HSE gives the (130) surface plane of BaGa2O4 [Cmc21] (top layer O (out of GaO), then Ga (out of GaO) and Ba, from the bulk band edges) an ionization potential (IP) of 7.0 eV. r²SCAN predicts that the (10-11) surface plane of KCu4As2 [R-3m] (top layer As, then Cu) has an E_vac − EF of 4.0 eV.